Calculated properties

MACE-MPA-0 (machine-learned potential) gives ordered Sr₀.₅Ca₀.₅ScNO (Pm, No. 6) a lowest optical phonon frequency at Γ (imaginary shown as negative) of 83.51 cm⁻¹.
HSE06 gives Hf₂RhNi (P4/mmm, No. 123) a lowest optical phonon frequency at Γ (imaginary shown as negative) of 69.86 cm⁻¹.
PET-OMat-S (machine-learned potential) predicts that V₄W (I4/m, No. 87) has a lowest optical phonon frequency at Γ (imaginary shown as negative) of 157.0 cm⁻¹.
PBEsol gives Mo₂Ag₂Cu (I4mm, No. 107) (at p = 8 GPa) a lowest optical phonon frequency at Γ (imaginary shown as negative) of 90.19 cm⁻¹.
r2SCAN gives BeZn₃Te₄ (I4̄2m, No. 121) (under biaxial strain of +2% in the (001) plane) a lowest optical phonon frequency at Γ (imaginary shown as negative) of 64.98 cm⁻¹, a mean electronic dielectric constant ε∞ of 7.630, a n∞ (orientational average) of 2.762 and a linear birefringence (e-ray index minus o-ray index) of -0.052.
PET-OMat-S (machine-learned potential) gives Pt₅Rh (P4/mmm, No. 123) a lowest optical phonon frequency at Γ (imaginary shown as negative) of 49.00 cm⁻¹.
PET-OMAD-S (machine-learned potential) gives cubic BN (+3.6% [001] uniaxial strain) a lowest optical phonon frequency at Γ (imaginary shown as negative) of 988.7 cm⁻¹.
PBEsol predicts that ordered LiMg₀.₅Zn₀.₅Sb (P4̄m2, No. 115) has a lowest optical phonon frequency at Γ (imaginary shown as negative) of 59.24 cm⁻¹.
rVV10 predicts that ordered TaSnS₃.₅Se₀.₅ (P3m1, No. 156) (uniaxial strain ∥ [112̄0]: +1.5%, transverse dimensions constant) has a lowest optical phonon frequency at Γ (imaginary shown as negative) of 17.09 cm⁻¹.
r2SCAN predicts that Hg₃SSe₂ (I4̄m2, No. 119) (in the Cd₃SSe₂ lattice) has a lowest optical phonon frequency at Γ (imaginary shown as negative) of 10.84 cm⁻¹.
PBEsol predicts that MgHg2S3 (Immm) (on the lattice of MgCd2S3) has a lowest optical phonon frequency at Γ (imaginary shown as negative) of 49.38 cm⁻¹.
PBEsol gives ordered Mg₂Ta₀.₅Nb₀.₅N₃ (C2, No. 5) a lowest optical phonon frequency at Γ (imaginary shown as negative) of 131.0 cm⁻¹, a mean electronic dielectric constant ε∞ of 6.487 and a n∞ (orientational average) of 2.547.
HSE06 predicts that IrSi₂ (Pnnm, No. 58) has a lowest optical phonon frequency at Γ (imaginary shown as negative) of 65.85 cm⁻¹.
HSE06 predicts that BaLa₂Hg₃ (P4/mmm, No. 123) (in the CaLa₂Hg₃ lattice) has a lowest optical phonon frequency at Γ (imaginary shown as negative) of 45.46 cm⁻¹.
PBEsol gives ZrCoZn (Cmcm) (-1.6% uniaxial strain along [001]) a lowest optical phonon frequency at Γ (imaginary shown as negative) of 129.2 cm⁻¹.
r2SCAN gives Li₂NaInCl₆ (R3, No. 146) (under biaxial strain of -1.6% in the (101̄0) plane) a lowest optical phonon frequency at Γ (imaginary shown as negative) of 89.89 cm⁻¹.